DFT results

- Lu2WO6 (P2_12_12_1, No. 19), O-site Cl, site at 0.18 0.64 0.82, multiplicity 4, Wyckoff letter a: r2SCAN with HSE06 band edges (remark: further charges may be stable) (+/0) donor level below the conduction band 0.95 eV
- Zn3(AsO4)2·4H2O (P-1, No. 2), holes in the valence band: HSE06 + spin-orbit coupling (remark: The holes are so heavy that they may hop rather than move in bands, which the calculation assumes) absolute Seebeck coefficient S(T = 300 K) at doping level N = 1e+18 cm⁻³ 782 uV/K, absolute Seebeck coefficient S(T = 300 K) at doping level N = 1e+19 cm⁻³ 584 uV/K, absolute Seebeck coefficient S(T = 300 K) at doping level N = 1e+20 cm⁻³ 386 uV/K, absolute Seebeck coefficient S(T = 300 K) at doping level N = 1e+21 cm⁻³ 192 uV/K
- stannite-type Cu2MnSnS4, Mn 2p core electrons, reference: ferromagnetic MnP, in space group 62: DFT-r2SCAN E_B referred to the valence-band maximum (VBM) 639.16 eV, XPS binding energy shift 0.46 eV, final-state part of the XPS binding energy shift 1.12 eV
- BaTiO3 (Amm2, No. 38), Ti interstitial, in the growth environment that most promotes this defect: r2SCAN with HSE06 band edges (remark: further charges may be stable; By its imaginary polar vibration the perfect crystal would distort at 0 K, and these numbers are for the undistorted form) E_form (E_F at midgap) -1.09 eV
- AgIrAsO6 (P-31c, No. 163): DFT-r2SCAN iridium electric field gradient (V_zz) 5.54 ×10²¹ V/m², η of the EFG at Ir 0.59, unsigned quadrupole coupling constant (QCC) of Ir 109 MHz, max. NQR freq. (Ir) 57.7 MHz
- NpAuGa (P6_3/mmc, No. 194): DFT-r2SCAN gold electric field gradient (V_zz) 33.0 ×10²¹ V/m², η of the EFG at Au 0.04, unsigned quadrupole coupling constant (QCC) of Au 436 MHz, max. NQR freq. (Au) 218 MHz
- Ba2Pt2In (C2/c, No. 15): DFT-r2SCAN lowest plasmon excitation energy 9.60 eV, bandwidth of hyperbolic dispersion 0.00 eV
- TiVMn2 (Fm-3m, No. 225): DFT-r2SCAN ratio of bulk modulus to shear modulus 1.07
- Fe6CoIr (P4/mmm): DFT-r2SCAN iridium electric field gradient (V_zz) -0.84 ×10²¹ V/m², η of the EFG at Ir 0.00, unsigned quadrupole coupling constant (QCC) of Ir 16.7 MHz, max. NQR freq. (Ir) 8.33 MHz
- RbAgRhF6 (P312): r2SCAN shifted to the HSE06 gap 589 nm refractive index 1.34
- Nd2Cu(SO4)2(TeO3)2 (P-1, No. 2), for T = 300 K: DFT-r2SCAN median phonon MFP for thermal transport 22 nm
- Sr2VWO6 (C2/m): r2SCAN+U shifted to the HSE06 gap calculated excess of the optical onset over the energy gap 0.16 eV, direct optical absorption onset E_onset at 10 μm⁻¹ 1.18 eV, optical absorption coefficient for vertical transitions at a wavelength of 589 nm 1.3 per μm, maximum theoretical PV efficiency for a 0.5-micrometer-thick absorber (direct absorption only) 25.9 %
- TaPtS5 (Cmcm, No. 63): r2SCAN + spin-orbit coupling (remark: The undoped crystal's own electrons and holes change the coefficient by 10 μV/K or more up to 10²⁰ per cm³ at 300 K, up to 10²¹ at 600 K and up to 10²¹ at 900 K, and the second set's often at heavier doping and lower temperature too. Those values hang on the overlap, and on giving electrons and holes the same relaxation time. r2SCAN can close a real gap. HSE06 gives these bands no gap) undoped Seebeck coefficient at 600 K 6 uV/K, undoped Seebeck coefficient at 900 K 5 uV/K
- GaSb (110) [F-43m] on top of GeTe (11-20) [R3m]: r2SCAN+rVV10 with HSE06 band edges (remark: this method missed its lab check) band offset VBM(film) − VBM(substrate) -0.04 eV, band offset CBM(film) − CBM(substrate) -0.03 eV
- CuCdAlTe3 (Cm): r2SCAN+rVV10 RMS atomic displacement (Cu, a axis, 298 K) 0.141 Å, RMS atomic displacement (Cu, b axis, 298 K) 0.130 Å, rms displacement of Cu along c at 298 K 0.139 Å, RMS atomic displacement (Cd, a axis, 298 K) 0.135 Å, RMS atomic displacement (Cd, b axis, 298 K) 0.143 Å, rms displacement of Cd along c at 298 K 0.135 Å
- ordered GaSe0.75S0.25 (P6_3mc, No. 186), holes in the valence band: r2SCAN + spin-orbit coupling absolute Seebeck coefficient S(T = 600 K) at doping level N = 1e+21 cm⁻³ 33 uV/K
- Rb4CmF10 (P-1, No. 2): DFT-r2SCAN M_tot 4 μB per formula unit
- Zr3IrAl3Si2 (P-62m, No. 189): DFT-r2SCAN unsigned quadrupole coupling constant (QCC) of Ir 17.8 MHz, max. NQR freq. (Ir) 8.88 MHz
- beta-Lu2Si2O7, holes in the valence band: HSE06 + spin-orbit coupling maximum S²σ/τ at 300 K 13 ×10¹⁰ W/(m K² s), maximum S²σ/τ at 600 K 24 ×10¹⁰ W/(m K² s), maximum S²σ/τ at 900 K 28 ×10¹⁰ W/(m K² s)
- lithium niobate-type MgTiO3, Ti on the Mg site: DD-RSH-CAM (remark: further charges may be stable) (2+/+) double donor level below the conduction band 2.07 eV, (+/-) transition level below the conduction band 0.99 eV
- Cu2MgSnTe4 (I-4, No. 82), Sn on the Mg site: DFT-HSE06 (remark: further charges may be stable) (2+/+) double donor level above the valence band 0.34 eV, (2+/+) double donor level below the conduction band 0.38 eV, (+/0) donor level above the valence band 0.63 eV, (+/0) donor level below the conduction band 0.08 eV
- CaAgAu2Ga2 (P-3m1), 197Au Mössbauer spectrum: DFT-r2SCAN Au quadrupole splitting 1.69 mm/s, gold electric field gradient (V_zz) 15.9 ×10²¹ V/m², η of the EFG at Au 0.00
- ZnMoN2 (P6_3mc, No. 186), holes in the valence band: r2SCAN + spin-orbit coupling (remark: The undoped crystal's own electrons and holes change the coefficient by 10 μV/K or more up to 10¹⁹ per cm³ at 300 K, up to 10²⁰ at 600 K and up to 10²⁰ at 900 K, and the second set's often at heavier doping and lower temperature too. Those values, of which some even have their sign reversed, hang on the gap, and on giving electrons and holes the same relaxation time. r2SCAN usually makes a gap too narrow. HSE06 gives these bands a gap of 0.53 eV) maximum S²σ/τ at 900 K 14 ×10¹⁰ W/(m K² s)
- Ti2AgAl (P4/mmm, No. 123): DFT-r2SCAN Weiss temperature 177 K